Computed values

[DFT-r2SCAN] CsOsTaO6 (space group Imma): free-carrier plasma frequency = 1.01 eV, v_F,rms = 0.99 ×10⁵ m/s, resistivity–mean free path product (ρλ) = 68.6 ×10⁻¹⁶ Ω m², min. plasma freq. = 0.45 eV, plasma frequency along the direction where it is highest = 1.54 eV, ρλ along the most favorable axis = 41.2 ×10⁻¹⁶ Ω m²
[r²SCAN+rVV10] rhombohedral Cu2TeBr6 (space group R-3): stiffness coefficient c11 = 43.1 GPa, stiffness coefficient c12 = 17.7 GPa, stiffness coefficient c13 = 9.3 GPa, stiffness coefficient c33 = 25.8 GPa, stiffness coefficient c44 = 6.1 GPa, stiffness coefficient c14 = 0.5 GPa
[r²SCAN+rVV10] SrGeAs2 (space group I-42d): VBM-referenced center of mass of the occupied As 4p partial DOS = -2.97 eV
[DFT-r2SCAN] orthorhombic SrNiPdAl5 (space group Imm2): ΔE_f = -0.58 eV per atom
[DFT-r2SCAN] tetragonal ZrFe4As2 (space group P42/mnm): closest Fe–As contact distance = 2.40 Å, closest Zr–As contact distance = 2.86 Å
[DFT-r2SCAN] tetragonal HfMn2Pt9 (space group P4/mmm): site-resolved magnetic moment (Mn) = 4.11 μ_B
[DFT-r2SCAN] hexagonal LaPt3In3 (space group P63/m): σ_abs/V for a small spherical nanoparticle in water at λ = 400–700 nm = 20 μm²/μm³, σ_abs/V for a small spherical nanoparticle in water at λ = 700–1350 nm = 5.0 μm²/μm³
[DFT-r2SCAN] orthorhombic ZnRh3O6 (space group Cmmm): closest Rh–O contact distance = 1.90 Å, closest Zn–O contact distance = 2.10 Å